{"formula": "decomposition of adsorbed Ir(CO)₃ to adsorbed Ir(CO)₂ and adsorbed CO on the Ir(211) surface", "xc": "rev-vdW-DF2", "Ir-C distance in the transition state (breaking bond) [Å]": 2.34, "magnitude of the transition state's imaginary frequency (rigid slab) [cm-1]": 182, "net Bader charge on the adsorbate in the transition state [e]": -0.25, "zero-point correction to the forward barrier [eV]": -0.02}